| compound | space group | case | theory | remark | surface formation energy [J/m^2] |
|---|---|---|---|---|---|
| orthorhombic Zr₂O(010) | Pnnm | 8.5 Å film | r2SCAN+D3(BJ)-ATM | - | 2.74 |
| trigonal ordered Cd₀.₅Hg₀.₅S₀.₅Se₀.₅(11-20) | P3m1 | 4.2 Å film | DFT-LDA | doubtful: it includes the strain energy of another functional's geometry | 0.31 |
| monoclinic BaTiO₃(001) | P2₁/m | 18.9 Å film | r2SCAN meta-GGA | - | 0.40 |
| trigonal Ru₂CoAl₃(11-20) | P-3m1 | 10.4 Å film | MACE-MPA-0 (machine-learned potential) | - | 2.26 |
| tetragonal PtAu₄Ag₄(001) | I4/mmm | 8.2 Å film | PET-OMAD-S (machine-learned potential) | - | 1.25 |
| tetragonal LaRu₂Ge₂(100) | I4/mmm | 6.4 Å film | DFT-LDA | doubtful: it includes the strain energy of another functional's geometry | 2.07 |
| tetragonal AgCu₇(100) | I4/mmm | 7.3 Å film | MACE-MPA-0 (machine-learned potential) | - | 1.25 |
| La3NPBi | P21/m | (010) surface, 6.5 Å film | optPBE-vdW | doubtful: it includes the strain energy of another functional's geometry | 1.02 |
| orthorhombic FeCoNi(001) | Pnma | 3.7 Å film | r2SCAN meta-GGA | - | 2.25 |
| tetragonal Sc₂Cu₂Zn(100) | P4/mbm | 7.0 Å film | mBEEF | doubtful: it includes the strain energy of another functional's geometry | 1.44 |
| rhombohedral IrPd₃As₈(0001) | R-3 | 10.4 Å film | HSE06 hybrid DFT | doubtful: it includes the strain energy of another functional's geometry | 1.35 |
| trigonal CoNi₃Cu₂(0001) | P-3m1 | 6.1 Å film | HSE12s | doubtful: it includes the strain energy of another functional's geometry | 1.17 |
| hexagonal Ti₃Cu₄Ge₂(10-10) | P-62m | 5.3 Å film | r2SCAN+rVV10 | doubtful: it includes the strain energy of another functional's geometry | 2.34 |
| cubic Sc₂PdAg(110) | Fm-3m | 9.4 Å film | r2SCAN+rVV10+SOC | - | 1.43 |
| monoclinic BaPt₂InSn(010) | P2₁/m | 4.7 Å film | r2SCAN meta-GGA | - | 0.72 |
| orthorhombic ScCuSnSe₂Te(010) | Cmcm | 13.4 Å film | DFT (PBEsol) | - | 0.17 |
| tetragonal Sc₂Ge(001) | P4/nmm | 7.4 Å film | r2SCAN meta-GGA | - | 0.98 |
| tetragonal BaMgAu₂Zn(100) | I-4m2 | 4.3 Å film | PET-OMAD-S (machine-learned potential) | - | 0.70 |
| cubic MoCoGa(110) | F-43m | 9.8 Å film | mBEEF | doubtful: it includes the strain energy of another functional's geometry | 2.65 |
| tetragonal PtCu₃(100) | I4/mmm | 7.4 Å film | DFT (PBEsol) | - | 2.01 |
| orthorhombic Ca₂PtO₄(100) | Pbam | 14.3 Å film | optB86b-vdW | doubtful: it includes the strain energy of another functional's geometry | 2.10 |
| tetragonal IrPt(001) | I4₁/amd | 15.5 Å film | optPBE-vdW | doubtful: it includes the strain energy of another functional's geometry | 2.44 |
| tetragonal MoRh₅Ga₄(101) | P4/mmm | 11.3 Å film | r2SCAN meta-GGA | - | 2.15 |
| tetragonal Nb₂Co₂In(100) | P4/mbm | 14.0 Å film | HSE06 hybrid DFT | doubtful: it includes the strain energy of another functional's geometry | 2.27 |
| trigonal FeIr₂(11-20) | P-3m1 | 5.3 Å film | DFT (PBEsol) | - | 3.17 |
| monoclinic Sr₂SnS₃(001) | C2/c | 15.9 Å film | optB88-vdW | doubtful: it includes the strain energy of another functional's geometry | 0.64 |
| TiWP2 | P-3m1 | (10-10) surface, 11.0 Å film | SevenNet-l3i5 (machine-learned potential) | - | 1.31 |
| orthorhombic MoSi₂(001) | Pnma | 12.5 Å film | BLYP | doubtful: it includes the strain energy of another functional's geometry | 2.06 |
| orthorhombic Rb₂PdP₂(100) | Cmcm | 6.5 Å film | HSE06 hybrid DFT | doubtful: it includes the strain energy of another functional's geometry | 0.18 |
| V8Mo | I4/mmm | (100) surface, 17.9 Å film | DFT-LDA | doubtful: it includes the strain energy of another functional's geometry | 2.89 |
| tetragonal CoCu₃Al₅(100) | I-4m2 | 8.0 Å film | HSE06 hybrid DFT | doubtful: it includes the strain energy of another functional's geometry | 0.76 |
| orthorhombic ZrIr(001) | Cmcm | 6.5 Å film | r2SCAN meta-GGA | - | 2.17 |